* TiNiAl2 (space group P4/mmm): r²SCAN number of electrons in occupied 3d states per Ti atom 3.1, centroid of the occupied Ti 3d PDOS (E_F = 0) -1.69 eV, number of electrons in occupied 3d states per Ni atom 8.8, centroid of the occupied Ni 3d PDOS (E_F = 0) -1.93 eV, number of electrons in occupied 3p states per Al atom 2.4, centroid of the occupied Al 3p PDOS (E_F = 0) -3.39 eV
* MgZrRh (space group Pnma): r²SCAN abs. cross section per particle volume (small sphere in water, 400–700 nm) 16 μm²/μm³, abs. cross section per particle volume (small sphere in water, 700–1350 nm) 5.8 μm²/μm³